First-principles data

ωB97M-V//r²SCAN+rVV10 gives the reaction In(dmae)2* + F* → In vacancy + InF(dmae)2(g) (dmae = 2-dimethylaminoethoxide) at a top In atom (originally bonded to 6 F) on InF3(01-12) surface (1.17 nm² slab cell) (remark: not checked against measurements) a desorption energy of the etch product of 4.92 eV.
RPBE//r²SCAN+rVV10 gives the reaction Cu(py)2* + Br* → Cu vacancy + CuBr(py)2(g) (py = pyridine) at a top Cu atom (originally bonded to 3 Br) on CuBr(110) surface (1.78 nm² slab cell) (remark: not checked against measurements; the whole slab distorted, so it may not be the real surface) a desorption energy of the etch product of -0.24 eV.
rev-vdW-DF2//r²SCAN+rVV10 gives the reaction Al(py)2* + 3 F* → Al vacancy + AlF3(py)2(g) (py = pyridine) at a top Al atom (originally bonded to 6 F) on α-AlF3(01-12) at its sixfold site (1.92 nm² cell) (remark: not checked against measurements; a state may be metastable) a desorption energy of the etch product of 4.46 eV.
r²SCAN+rVV10 gives the reaction Ba(C2H5)* + F* → Ba vacancy + BaF(C2H5)(g) at a top Ba atom (originally bonded to 7 F) on BaF2(111) surface (1.48 nm² slab cell) (remark: not checked against measurements) a desorption energy of the etch product of 5.66 eV.
ωB97M-V//r²SCAN+rVV10 predicts that the reaction Hf(CH3COO)2* + 2 F* → Hf vacancy + HfF2(CH3COO)2(g) at a top Hf atom (originally bonded to 6 F; already out on the surface, 6.3 Å from its lattice site) on fluorinated (-111) facet of m-HfO2 carrying 18.3 F per square nanometre (with surface reconstruction, 1.31 nm² surface cell) (remark: not checked against measurements; the surface has many rebuilt forms, and lower ones may exist; the surface is metastable, as it has a lower form) has a desorption energy of the etch product of 3.88 eV.
rev-vdW-DF2//r²SCAN+rVV10 gives the reaction La(CF3COO)2* + Cl* → La vacancy + LaCl(CF3COO)2(g) at a top La atom (originally bonded to 8 Cl) on LaCl3(10-10) surface (1.96 nm² slab cell) (remark: not checked against measurements) a desorption energy of the etch product of 4.57 eV.
r²SCAN+rVV10 predicts that the reaction Ga(Me2amd)* + 2 F* → Ga vacancy + GaF2(Me2amd)(g) (Me2amd = N,N'-dimethylacetamidinate) at a top Ga atom (originally bonded to 5 F) on GaF3 in the amorphous phase (1.39 nm² slab cell) (remark: not checked against measurements; one site of one small amorphous model) has a desorption energy of the etch product of 3.13 eV.
rev-vdW-DF2//r²SCAN+rVV10 gives the reaction PdH2* → Pd vacancy + PdH2(g) at a top Pd atom (originally bonded to 4 Cl) on α-PdCl2(110) (1.55 nm² cell) (remark: not checked against measurements; a state may be metastable) a desorption energy of the etch product of 3.41 eV.
HSE06-D3(BJ)//r²SCAN+rVV10 predicts that the reaction Mn(OCH3)* + Cl* → Mn vacancy + MnCl(OCH3)(g) at a top Mn atom (originally bonded to 5 Cl) on MnCl2(10-14) (1.58 nm² cell) (remark: not checked against measurements) has a desorption energy of the etch product of 3.35 eV.
r²SCAN+rVV10 predicts that the reaction ZrH4* → Zr vacancy + ZrH4(g) at a top Zr atom (originally bonded to 6 F) on ZrF4(-111) in the β phase (1.80 nm² slab cell) (remark: not checked against measurements) has a desorption energy of the etch product of 4.39 eV.
rev-vdW-DF2//r²SCAN+rVV10 gives the reaction Cu(acnac)* + Cl* → Cu vacancy + CuCl(acnac)(g) (acnac = 4-iminopent-2-en-2-olate) at a top Cu atom (originally bonded to 4 Cl) on CuCl2(001) surface (1.67 nm² slab cell) (remark: not checked against measurements; a lower magnetic state may exist; its electronic state is in doubt) a desorption energy of the etch product of 2.04 eV.
RPBE//r²SCAN+rVV10 predicts that the reaction Ni(tfac)* → Ni(tfac)(g) (tfac = trifluoroacetylacetonate) at the added Ni atom (originally bonded to 3 Ni) on Ni(111) with a single adatom (1.30 nm² slab cell) (remark: not checked against measurements) has a desorption energy of the etch product of 0.66 eV.
RPBE//r²SCAN+rVV10 predicts that the reaction Sc(TMEDA)* + 3 F* → Sc vacancy + ScF3(TMEDA)(g) (TMEDA = tetramethylethylenediamine) at a top Sc atom (originally bonded to 6 F) on ScF3(100) (6-fold coordinated site) (1.62 nm² slab cell) (remark: not checked against measurements; includes a rearrangement of the surface; the vacancy's form may be peculiar to r2SCAN+rVV10) has a desorption energy of the etch product of 3.26 eV.
RPBE//r²SCAN+rVV10 predicts that the reaction Cu(NMe2)* → Cu vacancy + Cu(NMe2)(g) at a top Cu atom (originally bonded to 3 Cl) on CuCl(110) surface (1.60 nm² slab cell) (remark: not checked against measurements; the whole slab distorted, so it may not be the real surface) has a desorption energy of the etch product of 1.77 eV.
ωB97M-V//r²SCAN+rVV10 gives the reaction YH3* → Y vacancy + YH3(g) at a top Y atom (originally bonded to 3 O and 3 F) on fluorinated (111) surface of cubic bixbyite Y2O3, 3.1 F atoms/nm² (1.94 nm² slab cell) (remark: not checked against measurements) a desorption energy of the etch product of 8.98 eV.
ωB97M-V//r²SCAN+rVV10 gives the reaction AlCl3(TMEDA)* + 3 H* (on O) → Al vacancy holding 3 H + AlCl3(TMEDA)(g) (TMEDA = tetramethylethylenediamine) at a top Al atom (originally bonded to 3 O) on unmodified α-Al2O3(0001) surface (1.37 nm² slab cell) (remark: not checked against measurements; a state may be metastable) a desorption energy of the etch product of 3.58 eV.
rev-vdW-DF2//r²SCAN+rVV10 predicts that the reaction Hf(tfac)3* + Cl* → Hf vacancy + HfCl(tfac)3(g) (tfac = trifluoroacetylacetonate) at a top Hf atom (originally bonded to 4 O and 3 Cl) on chlorinated m-HfO2(-111) with 9.2 Cl/nm² (1.31 nm² slab cell) (remark: not checked against measurements; crowded by its periodic images; includes the strain of a crowded layer; may include a rearrangement of the surface) has a desorption energy of the etch product of 1.39 eV.
ωB97M-V//r²SCAN+rVV10 predicts that the reaction Ti(CH3COO)4* + 4 H* (on O) → Ti vacancy holding 4 H + Ti(CH3COO)4(g) at a top Ti atom (originally bonded to 5 O) on pristine (101) facet of anatase TiO2 (1.55 nm² slab cell) (remark: not checked against measurements; a state may be metastable; the last uptake includes an O atom's return to its site) has a desorption energy of the etch product of 3.95 eV.
RPBE//r²SCAN+rVV10 predicts that the reaction Mg(OH)* + F* → Mg vacancy + MgF(OH)(g) at a top Mg atom (originally bonded to 5 F) on MgF2(110) surface (1.58 nm² slab cell) (remark: not checked against measurements) has a desorption energy of the etch product of 4.42 eV.
HSE06-D3(BJ)//r²SCAN+rVV10 predicts that the reaction Ga(NH2)2* + F* → Ga vacancy + GaF(NH2)2(g) at a top Ga atom (originally bonded to 3 F and 2 O) on fluorinated β-Ga2O3(010), with 11.6 F per nm² (1.37 nm² cell) (remark: not checked against measurements; the surface is metastable, as it has a lower form) has a desorption energy of the etch product of 5.75 eV.